Task: estimate the optB88-vdW//rev-vdW-DF2 result for the reaction Sc(Me-amd)Cp2* → ScCp2* + Me-amd* on Al/Sc-terminated Al3Sc(111) precovered with 10.3 Sc per nm² (2.03 nm² cell, Me-amd: N,N'-dimethylacetamidinate) (remark: the same calculation in rev-vdW-DF2 missed its lab check on clean surfaces' barriers; the barrier may be far too high, as the path may not begin at the reactant's lowest pose).
Answer: E_TS − E(gas-phase reactant) -3.14 eV

Q: What does HSE06 hybrid DFT give for Sc on Si's site next to vanadium (V, which isn't a vacancy) on Si's site in 4H-SiC (P63mc) (on the quasi-cubic site of Si and the quasi-cubic site of Si, net spin 1 μB at charge -1 and 2 μB at charge -2) (remark: the pair isn't bound at some charges; such values missed their lab check)?
A: The 0 K emission peak width (FWHM) for capture of a VBM hole by the -2 charge state is 0.43 eV.

Q: What does optB88-vdW//rev-vdW-DF2 give for Rh(CH2CHCH2)2* dissociation into Rh(CH2CHCH2)* and CH2CHCH2* on Rh(100) (remark: the same calculation in rev-vdW-DF2 missed its lab check)?
A: The activation energy from the adsorbed reactant is 0.23 eV.

Task: estimate the DD-RSH-CAM result for As_{P} in InAlP2 (P-4m2).
Answer: only stable charge state 0.00 e

Task: estimate the ωB97M-V//ωB97X-D3(BJ) result for the gas-phase dissociation CoCp(CO)(NCMe)⁻ (in loosely held pieces) → Co(CO)(NCMe)⁻ (rearranged) + Cp (NCMe: acetonitrile) (remark: not checked against measurements; the double hybrid and the other functionals disagree; the ion may have a lower form; spin-contaminated; a ground state's spin is unsure).
Answer: ΔE of dissociation at 0 K 3.15 eV

Task: estimate the PBE0-D3(BJ)//ωB97X-D3(BJ) result for the abstraction reaction Ta(CH3O)5 + O → Ta(CH3O)4(HCHO) + OH in the gas phase (remark: the same calculation in ωB97M-V missed its lab check on activation energies; the saddle lies below the separated products).
Answer: enthalpy of activation at 298 K (triplet pathway, from separated reactants) -62.0 kJ mol⁻¹

Q: What does r2SCAN meta-GGA give for a neutral Ru vacancy in RuAl (Pm-3m) (rich limits set by the pure elements or spontaneous vacancies, ignoring other compounds) (remark: not checked against measurements)?
A: The formation energy under Ru-rich conditions is 1.78 eV and the formation energy under Al-rich conditions is 0.35 eV.

Q: What does r²SCAN+rVV10 give for the etch step (*Si)GeF3 + HF(g) → *SiH + GeF4(g) (HF breaking the last Ge-Si back bond; once the site has reacted with 2 HF) on hydrogen-passivated Si0.5Ge0.5(100)-2×1 surface with a single H bonded to every dimer atom (at the Ge that starts bonded to F at 1.73, F at 1.75, F at 1.75 and Si at 2.39 Å, whose 2.39 Å bond breaks, 1.22 nm² cell) (remark: this method missed its lab check on barriers; may include the relief of strain in an etched pit; one random arrangement of the alloy)?
A: The energy barrier for the back reaction from the adsorbed product complex is 1.74 eV.

Q: What does r2SCAN meta-GGA give for a Ga atom (bonded to 4 O; 3.59 Å from the defect) at an O vacancy holding two H (charge 0; as two H on metals; the missing O was bonded to 1 In, 1 Ga and 1 Zn; nearest metals Zn at 1.8 Å, Ga at 2.1 Å, In at 2.6 Å, Ga at 3.1 Å and Ga at 3.2 Å) in amorphous indium gallium zinc oxide with an atomic ratio of In:Ga:Zn = 1:2:1 (remark: such values missed their lab check; a learned potential made the glass; the sign means little, as η is near 1)?
A: The ⁷¹Ga quadrupole coupling C_Q (eQV_zz/h) is 11.2 MHz and the η_Q is 0.94.

Task: estimate the HSE06 ΔSCF on r²SCAN geometries result for the (Ga_{As}–C_{As}) defect complex in GaAs (charge +1, atom: As with 4 Ga at 2.45 to 2.50 Å, 4.2 Å from the defect) (remark: such values missed their lab check; the ground state's spin is unsure; one k-point can split like atoms by about 0.3 eV).
Answer: ΔE_B(As 3d) relative to the perfect crystal 0.31 eV

Q: What does r²SCAN on r²SCAN+rVV10 geometries give for an N atom (in C9H17N2Zr; bonded to 2 C and Zr, and to Hf of the surface; one of 2 alike) of the adsorbed product of the step O-H* + ZrCp(NMe2)3 → O-Zr(C5H5)(NMe2)2* + HNMe2 on OH-terminated m-HfO2(-111) (terminal OH: 2.3 nm⁻², bridging OH: 2.3 nm⁻²) (coverage 0.76 per nm²) (remark: the product may have lower forms)?
A: The ground-state Bader charge of N is -1.30 e, the Bader charge of N with the core hole (hole charge included) is -1.21 e, the extra electrons in the adsorbate's Bader volumes with the core hole relative to the ground state (overestimate of charge transfer) is 0.22 and the range of initial-state N 1s core-level shifts among like atoms (max − min) is 0.08 eV.

Q: What does ωB97M-V//ωB97X-D3(BJ) give for the gas-phase dissociative ionization e⁻ + Hdmae → NMe2⁺ (rearranged) + CH2CH2OH + 2 e⁻ (parent molecule: 2-dimethylaminoethanol)?
A: The thermodynamic threshold energy at 0 K is 9.15 eV.

Task: estimate the r²SCAN with a full core hole result for an O atom (neighbours Ga at 1.87 Å (which has 4 O), Zn at 1.96 Å (4 O), Zn at 2.04 Å (5 O), Zn at 2.08 Å (4 O)) in amorphous indium gallium zinc oxide with an atomic ratio of In:Ga:Zn = 5:1:3 (defect-free, quenched sample 5, 1 eV broadening, energy scale calibrated to ZnO's measured peak) (remark: not checked against measurements; a learned potential made the glass).
Answer: σ_peak (O K-edge absorption, 1st of 2 peaks) 1.66 Mb and O K-edge absorption cross section at the 2nd of 2 peaks 0.45 Mb

Q: What does RPBE//rev-vdW-DF2 give for the reaction Zn(C2H5)2* → Zn(C2H5)* + C2H5* on Ir(111) precovered with 2.5 Me-amd per nm² (1.61 nm² cell, Me-amd: N,N'-dimethylacetamidinate) (remark: the saddle is mainly another motion than the bond's breaking)?
A: The E_TS − E(gas-phase reactant) is 1.04 eV.

Q: What does HSE06 on r²SCAN geometries give for a Ga atom (bonded to 4 O at 1.83 to 1.89 Å) in amorphous Ga-Zn-O with Ga:Zn = 5:1 (defect-free, quenched sample 7) (remark: such values missed their lab check; a learned potential made the glass)?
A: The ⁷¹Ga quadrupole coupling C_Q (eQV_zz/h) is -20.3 MHz.

Q: What does HSE06 hybrid DFT give for an O vacancy with added NH near the interface of amorphous HfO2 on amorphous In2O3 (0.0 Å into the amorphous HfO2 from interface 1) (remark: one site in one model; the glass itself may hold the carrier; the passivant doesn't stay bonded at the defect; the defect moves or rebonds away from this site; includes a wider rearrangement of the stack; its depth differs with its charge; this method missed its lab check)?
A: The E_t − E_v (+6/+5), a-In2O3 is 0.47 eV and the E_t − E_v (+5/+3), a-In2O3 is 1.75 eV.